AgMgRhBr6 (Fdd2) / r2SCAN+rVV10 / volume: 26.3 Å³ per atom
columbite CaNb$_2$O$_6$ / the Bethe-Salpeter equation (on r2SCAN's bands) / binding energy of the lowest singlet exciton by the Bethe-Salpeter equation: 1.173 eV / separation of the lowest singlet from the first that isn't dark: 0.000 meV / height of the lowest singlet exciton above the lowest triplet: 129.6 meV
MnFeVO$_4$ (No. 91) / r2SCAN+U / density: 4.89 g/cm³ / energy above competing phases: 20 meV/atom
Na$_2$CdGeO$_4$ (No. 121) / DFT-HSE06 / computed least direct gap: 3.89 eV